We ran PBE+D3(BJ) on Mg2SnPbO4 [#107] (remark: doubtful: the cell and its end members may not have kept one structure) and found that its E_mix (ref. Sn3PbO4 and Mg3PbO4, both I4mm) is 21.56 meV/atom.